{"compound": "LaReFeSi2", "space_group": "Imma", "method": "PBE", "atomic volume [Å^3/atom]": 17}
{"compound": "TiMoS3Se", "space_group": "P3m1", "method": "LDA", "atomic volume [Å^3/atom]": 18}
{"compound": "Ta2NbC3", "space_group": "Ima2", "method": "MACE-MPA-0 (machine-learned potential)", "atomic volume [Å^3/atom]": 12}
{"compound": "ordered Ge0.75Si1.25C", "space_group": "Pm", "system": "at 10 gigapascals", "method": "PBE", "atomic volume [Å^3/atom]": 13}